At the PBEsol level, PtNi3O6 [R3] (+3% biaxial strain in the (0001) plane, other dimensions held) shows a magnetic moment of 0.00 μB per atom. At the PBEsol level, CaLaNi2Si4 [Amm2] (remark: without LO-TO splitting) shows a maximum zone-center phonon frequency (no LO-TO splitting) of 400 cm^-1.